Calculated properties

KBaHgSb (F-43m), (110) surface, 5.8 Å film; r2SCAN; surface energy: 0.34 J m⁻²
(10-10)-oriented trigonal Al2Ir3Mn surface (P-3m1, #164), slab thickness = 11.0 Å; r2SCAN; surface energy: 2.63 J m⁻²